a-In2O3 with interstitial H, 180-atom supercell, sample 1; HISS (remark: a learned potential made the glass; the activation energy is too high, to judge by measurements); macroscopic migration barrier, highest saddle on the easiest long-range path minus deepest-site energy, q = +1: 1.22 eV
a-Ga-Zn-O (Ga:Zn = 2:1) containing an H_i defect, 168-atom supercell, sample 5; r2SCAN meta-GGA (remark: a learned potential made the glass; the activation energy is too high, to judge by measurements); macroscopic migration barrier, highest saddle on the easiest long-range path minus deepest-site energy, q = +1: 1.07 eV
V_O in amorphous In-Ga-Zn-O (In:Ga:Zn = 1:4:1 at. ratio), mean of the samples; HISS (remark: a learned potential made the glass; not checked against measurements); macroscopic migration barrier, highest saddle on the easiest long-range path minus deepest-site energy, q = +2: 1.81 eV
a-Ga2O3 with interstitial H, 180-atom supercell, sample 4; HISS (remark: a learned potential made the glass; the activation energy is too high, to judge by measurements); macroscopic migration barrier, highest saddle on the easiest long-range path minus deepest-site energy, q = +1: 1.52 eV
a-Ga-Zn-O (Ga:Zn = 1:2) containing an H_i defect, 156-atom supercell, sample 4; DD-PBE0 (remark: a learned potential made the glass; the activation energy is too high, to judge by measurements); macroscopic migration barrier, highest saddle on the easiest long-range path minus deepest-site energy, q = +1: 1.46 eV
interstitial H in amorphous In-Zn oxide (In:Zn = 1:2), 156-atom sample no. 4; DD-PBE0 (remark: a learned potential made the glass; the activation energy is too high, to judge by measurements); macroscopic migration barrier, highest saddle on the easiest long-range path minus deepest-site energy, q = +1: 1.20 eV
hydrogen interstitial (H_i) in a-In-Ga-Zn-O with In:Ga:Zn = 1:2:1, 171-atom supercell, sample 1; HISS (remark: a learned potential made the glass; the activation energy is too high, to judge by measurements); macroscopic migration barrier, highest saddle on the easiest long-range path minus deepest-site energy, q = +1: 1.41 eV
interstitial H in amorphous In-Ga-Zn oxide (In:Ga:Zn = 2:1:2), mean over samples; HSE06 hybrid DFT (remark: a learned potential made the glass; the activation energy is too high, to judge by measurements); macroscopic migration barrier, highest saddle on the easiest long-range path minus deepest-site energy, q = +1: 1.35 eV
a-In-Zn-O (In:Zn = 1:1) containing an H_i defect, 162-atom supercell, sample 7; HSE06 (relaxed in HSE06) (remark: a learned potential made the glass; the activation energy is too high, to judge by measurements); macroscopic migration barrier, highest saddle on the easiest long-range path minus deepest-site energy, q = +1: 1.18 eV
V_O in amorphous In-Ga-Zn-O (In:Ga:Zn = 10:1:1 at. ratio), 177-atom supercell, sample 2; HSE06 hybrid DFT (remark: a learned potential made the glass; not checked against measurements; the highest saddle's energy is only estimated); macroscopic migration barrier, highest saddle on the easiest long-range path minus deepest-site energy, q = +2: 1.30 eV
O vacancy in amorphous In–Ga–O with a cation ratio In:Ga of 1:5, 180-atom supercell, sample 2; r2SCAN meta-GGA (remark: a learned potential made the glass; not checked against measurements); macroscopic migration barrier, highest saddle on the easiest long-range path minus deepest-site energy, q = +2: 1.59 eV
V_O defect in amorphous InGaZnO4, mean of the samples; HSE06 (relaxed in HSE06) (remark: a learned potential made the glass; not checked against measurements); macroscopic migration barrier, highest saddle on the easiest long-range path minus deepest-site energy, q = +2: 1.42 eV
interstitial H in amorphous In-Sn-Zn oxide (In:Sn:Zn = 3:1:2), 145-atom sample no. 1; r2SCAN meta-GGA (remark: a learned potential made the glass; the activation energy is too high, to judge by measurements); macroscopic migration barrier, highest saddle on the easiest long-range path minus deepest-site energy, q = +1: 1.21 eV
a-In-Ga-O (In:Ga = 1:1) containing an H_i defect, 180-atom supercell, sample 6; HSE06 hybrid DFT (remark: a learned potential made the glass; the activation energy is too high, to judge by measurements); macroscopic migration barrier, highest saddle on the easiest long-range path minus deepest-site energy, q = +1: 1.50 eV
a-In-Ga-O (In:Ga = 3:1) containing an H_i defect, 180-atom supercell, sample 7; r2SCAN meta-GGA (remark: a learned potential made the glass; the activation energy is too high, to judge by measurements); macroscopic migration barrier, highest saddle on the easiest long-range path minus deepest-site energy, q = +1: 1.27 eV
hydrogen interstitial (H_i) in a-In-Ga-Zn-O with In:Ga:Zn = 4:1:1, 174-atom supercell, sample 7; HISS (remark: a learned potential made the glass; the activation energy is too high, to judge by measurements; corrected for the glass's own relaxation); macroscopic migration barrier, highest saddle on the easiest long-range path minus deepest-site energy, q = +1: 1.25 eV
hydrogen interstitial (H_i) in a-In-Ga-Zn-O with In:Ga:Zn = 5:1:3, 168-atom supercell, sample 2; HISS (remark: a learned potential made the glass; the activation energy is too high, to judge by measurements; the highest saddle's energy is only estimated); macroscopic migration barrier, highest saddle on the easiest long-range path minus deepest-site energy, q = +1: 1.72 eV
V_O in amorphous In-Ga-Zn-O (In:Ga:Zn = 1:3:6 at. ratio), 154-atom supercell, sample 3; DD-PBE0 (remark: a learned potential made the glass; not checked against measurements; the highest saddle's energy is only estimated); macroscopic migration barrier, highest saddle on the easiest long-range path minus deepest-site energy, q = +2: 1.55 eV
V_O in amorphous In-Ga-Zn-O (In:Ga:Zn = 3:1:1 at. ratio), 168-atom supercell, sample 1; DD-PBE0 (remark: a learned potential made the glass; not checked against measurements); macroscopic migration barrier, highest saddle on the easiest long-range path minus deepest-site energy, q = +2: 1.56 eV
V_O in amorphous In-Ga-Zn-O (In:Ga:Zn = 2:1:3 at. ratio), 162-atom supercell, sample 3; HSE06 hybrid DFT (remark: a learned potential made the glass; not checked against measurements; a lower path may be missing); macroscopic migration barrier, highest saddle on the easiest long-range path minus deepest-site energy, q = +2: 1.42 eV
an O vacancy in amorphous In-Ga-Zn oxide (In:Ga:Zn = 1:1:2), 162-atom sample no. 3; DD-PBE0 (remark: a learned potential made the glass; not checked against measurements); macroscopic migration barrier, highest saddle on the easiest long-range path minus deepest-site energy, q = +2: 1.69 eV
interstitial H in amorphous In-Ga-Zn oxide (In:Ga:Zn = 2:2:1), 168-atom sample no. 6; r2SCAN meta-GGA (remark: a learned potential made the glass; the activation energy is too high, to judge by measurements; corrected for the glass's own relaxation); macroscopic migration barrier, highest saddle on the easiest long-range path minus deepest-site energy, q = +1: 1.27 eV
a-In-Ga-O (In:Ga = 1:2) containing an H_i defect, 180-atom supercell, sample 6; HSE06 hybrid DFT (remark: a learned potential made the glass; the activation energy is too high, to judge by measurements); macroscopic migration barrier, highest saddle on the easiest long-range path minus deepest-site energy, q = +1: 1.25 eV
a-In-Zn-O (In:Zn = 5:1) containing an H_i defect, 174-atom supercell, sample 1; HSE06 hybrid DFT (remark: a learned potential made the glass; the activation energy is too high, to judge by measurements); macroscopic migration barrier, highest saddle on the easiest long-range path minus deepest-site energy, q = +1: 1.17 eV